First-principles data

Compound, Symmetry, Method, Enthalpy of mixing ΔH_mix from the P2/m end members Sc4CNSe2 and Sc4CNS2 [meV per atom]
Sc4CNSeS, P2/m, PET-OMAD-S (machine-learned potential), 9.691